[r2SCAN molecular dynamics] Si(111) with one Si-H bond per outermost atom, of which 7.8 per nm² are converted to Si-I, recoil ejection of I from the surface, outermost I coordinated to 1 Si of the surface, one run after a 3.238 eV kick straight out along the normal, lateral cell area 1.15 nm², 0 K: E⊥(I) at t = 23.68 fs = 2.62 eV, E⊥(I) at t = 51.5 fs = 1.78 eV, E⊥(I) at t = 87.27 fs = 1.07 eV, E⊥(I) at t = 131 fs = 0.76 eV, E⊥(I) at t = 178.69 fs = 0.56 eV